First-principles data

With DFT (r2SCAN), we obtain for HfMoC2 (P63/mmc) (temperature: 300, grain: 20) a 4ph scattering rate Γ_4ph normalised by the total rate for heat-carrying modes at 300 K (BTE with r2SCAN force constants) of 4.4 % and a phonon mean free path at which the normalized cumulative κ_L reaches 0.5 (BTE with r2SCAN, T = 300 K) of 151.8 nm.